{"compound": "cubic FeZrF6", "system": "neutral Zr monovacancy, 32-atom host supercell", "method": "r2SCAN", "remark": "doubtful: the run may have ended in a false, metastable or unconverged electronic or spin state", "density of states within about 0.4 eV of the Fermi level [states/eV per atom]": 0.246, "spin polarisation near the Fermi level [%]": -6.33}